Simulation summary

Ni2Cu4SiGeO10 [Cm, #8]
functional: r2SCAN
cell volume per atom: 11 Å³/atom

SrCuPtGe2 (strontium copper platinum germanide) [I-4m2, #119], (100) slab, 12.9-Å-thick slab
functional: optB86b-vdW
work function φ: 3.9 eV

Pt4Ni5 [C2/m], (110) surface, 6.7 Å film
functional: HSE06
average DOS within approximately ±0.2 eV of the Fermi level: 0.283 states/eV per atom
spin polarization near EF: -23.27 %
max. atomic spin moment ms: 1.382 Bohr magnetons

intermetallic SrPdZnGa2 [I-4m2, #119], V_Sr[0], 25-atom host supercell
functional: r2SCAN
mean outward NN displacement Δr around the defect: -0.038 Å
largest host-atom relaxation distance: 0.185 Å